ordered Sn0.2Si0.8C in I-4m2 by r²SCAN => atomic volume 11.3 A^3/atom
Ca3 In1 O1 in Pm-3m, under an applied pressure of 4 GPa by r²SCAN => atomic volume 21.5 A^3/atom